{"compound": "In2Te3", "space_group": "Imm2", "method": "vdW-DF-C09", "relative energy vs. the F-43m polymorph [meV/atom]": -30.37}
{"compound": "NiZnAs", "space_group": "P4/nmm", "method": "HSE06", "remark": "doubtful: it includes the strain energy of another functional's geometry", "relative energy vs. the F-43m polymorph [meV/atom]": -11.62}